With r²SCAN, we obtain for W on Ga's site near the interface of amorphous SiO2 on β-Ga2O3(-201) (2.6 Å into the β-Ga2O3 from interface 1) (remark: one site in one model; one charge is only metastable) a (+1/0) trap energy level above the β-Ga2O3 valence band (E_T − E_V) of 3.17 eV. With TASK, we obtain for interstitial H near the interface of amorphous Al2O3 on β-Ga2O3(-201) (4.3 Å into the β-Ga2O3 from interface 1, bonded to 1 O at charge +1, bonded to 2 Ga at charge -1) (remark: one site in one model; the same calculation in HSE06 missed its lab check) a (+1/-1) trap energy level above the β-Ga2O3 valence band (E_T − E_V) of 3.77 eV.